formula, space group, system, theory, remark, ¹¹B isotropic HFCC [MHz], axial part b of the boron-11 hyperfine tensor (where A∥ = a + 2b) [MHz]
h-BN, P63/mmc, "Be on B's site, at the measured lattice, charge 0, spin 1/2, about C2v symmetry, nucleus: B with 3 N at 1.44 to 1.45 Å, 1.44 Å from the atom with the most spin, mean of 2 alike", HSE06 hybrid DFT, in a test radical the isotropic part was over 25% off the all-electron value, -15.9, 2.51